Simulation summary

1. SrZn4 (space group I4/mmm, no. 139): DFT-r2SCAN total magnetic moment per atom 0.00 μ_B/atom
2. Ca2TeSe (space group P-6m2): r²SCAN+rVV10 total magnetic moment per atom 0.00 μ_B/atom
3. TiO2 (space group Cmcm, no. 63): DFT-r2SCAN total magnetic moment per atom 0.00 μ_B/atom
4. ThSnN (space group P4/nmm): DFT-r2SCAN total magnetic moment per atom 0.00 μ_B/atom
5. NaBaScMoO6 (space group F-43m): DFT-r2SCAN total magnetic moment per atom 0.00 μ_B/atom
6. YFe11Ge (space group P4/nmm, no. 129): DFT-r2SCAN total magnetic moment per atom 2.22 μ_B/atom
7. Sr2ZrSnO6 (space group P21/c, no. 14): DFT-r2SCAN total magnetic moment per atom 0.00 μ_B/atom
8. CuHgAlTe3 (space group C2221, no. 20): r²SCAN+rVV10 total magnetic moment per atom 0.00 μ_B/atom
9. NaSr5Zn6O12 (space group Pm): DFT-r2SCAN (remark: the magnetic order is undecided) total magnetic moment per atom 0.04 μ_B/atom
10. TiMoN4H2 (space group Pm, no. 6): r²SCAN+rVV10 total magnetic moment per atom 0.00 μ_B/atom
11. Sr3GeI2 (space group C2/m, no. 12): DFT-r2SCAN total magnetic moment per atom 0.00 μ_B/atom
12. Hf13C8N3S3 (space group P3m1, no. 156): DFT-r2SCAN total magnetic moment per atom 0.00 μ_B/atom
13. CrRe3N2 (space group Amm2, no. 38): DFT-r2SCAN total magnetic moment per atom 0.00 μ_B/atom
14. Sc3Co (space group Pnma): DFT-r2SCAN (remark: the magnetic order is undecided) total magnetic moment per atom 0.00 μ_B/atom
15. wurtzite ZnPo: r²SCAN+rVV10 total magnetic moment per atom 0.00 μ_B/atom
16. Mn4GeAs3 (space group Pm-3m, no. 221): DFT-r2SCAN total magnetic moment per atom 1.89 μ_B/atom
17. V5S9 (space group Pnma, no. 62): DFT-r2SCAN total magnetic moment per atom 0.49 μ_B/atom
18. LuNiGe (space group Pnma, no. 62): DFT-r2SCAN total magnetic moment per atom 0.00 μ_B/atom
19. NdYB2N4 (space group P1, no. 1): DFT-r2SCAN (remark: 4f moments left out) total magnetic moment per atom 0.00 μ_B/atom
20. Gd(C2H3O2)2(HCO2)·2H2O (space group P21/m, no. 11): r²SCAN+rVV10 (remark: the magnetic order is undecided) total magnetic moment per atom 0.28 μ_B/atom
21. Mn3Pd2 (space group C2/m, no. 12): r²SCAN+rVV10 total magnetic moment per atom 0.00 μ_B/atom
22. W9S17 (space group C2/m, no. 12): r²SCAN+rVV10 total magnetic moment per atom 0.00 μ_B/atom
23. Zr6Pd16Al7 (space group Fm-3m, no. 225): DFT-r2SCAN total magnetic moment per atom 0.00 μ_B/atom
24. CsGe3P3 (space group C2/m): r²SCAN+rVV10 total magnetic moment per atom 0.00 μ_B/atom
25. La4Fe2GaAlO12 (space group R32, no. 155): DFT-HSE06 total magnetic moment per atom 0.00 μ_B/atom
26. CuAl5TeS7 (space group P-3m1, no. 164): r²SCAN+rVV10 total magnetic moment per atom 0.00 μ_B/atom
27. K6SrSi4O12 (space group C2/m, no. 12): DFT-PBEsol total magnetic moment per atom 0.00 μ_B/atom
28. HfZr4Ge3 (space group I4/mcm, no. 140): DFT-PBEsol total magnetic moment per atom 0.00 μ_B/atom
29. In7AlAs8 (space group P3m1, no. 156): r²SCAN+rVV10 total magnetic moment per atom 0.00 μ_B/atom
30. Ho2AlGe2 (space group Immm, no. 71): DFT-r2SCAN (remark: 4f moments left out) total magnetic moment per atom 0.00 μ_B/atom
31. Sc3Zr5N8 (space group R-3m, no. 166): r²SCAN+rVV10 total magnetic moment per atom 0.00 μ_B/atom
32. NaCrF6 (space group P42/mcm, no. 132): r²SCAN+U+rVV10 (remark: the magnetic order is undecided) total magnetic moment per atom 0.00 μ_B/atom